{"compound": "amorphous SiO2 with 4.1 OH per nm²", "system": "C atom (in C12H34N4Zr; bonded to 3 H and N; one of 4 alike) of reacted Zr(NEtMe)4 (turned into C12H34N4Zr (with H2 from the slab, on O)), coverage 0.69 per nm²", "method": "PBEsol ΔSCF on r²SCAN+rVV10 geometries", "remark": "not checked against measurements; one small patch, and a learned potential made the glass; the surface is metastable, as it has a lower form; other products may be lower", "C 1s core-level shift with respect to C bound to 3 H and N in gaseous Zr(NEtMe)4 [eV]": 0.55}
{"compound": "bare Ru(0001)", "system": "C atom (bonded to 3 C and Ru; one of 2 alike) of intact adsorbed Ru(EtCp)2, coverage 0.99 per nm²", "method": "RPBE ΔSCF on r²SCAN+rVV10 geometries", "remark": "not checked against measurements; at best metastable, as a reacted form is lower; the hole is probably overscreened in this small cell; a charge-transfer final state, so the main line may lie higher", "core-level C 1s binding-energy shift (relative to C bonded to 3 C and Ru in gaseous Ru(EtCp)2, after adding the adsorbate-free surface's work function) [eV]": 0.28}